the gas-phase dissociative ionization e⁻ + FCO → CF⁺ + O + 2 e⁻ was studied in PBE0-D3(BJ)//ωB97X-D3(BJ) (remark: not checked against measurements), where its thermochemical threshold energy at 0 K equals 16.37 eV.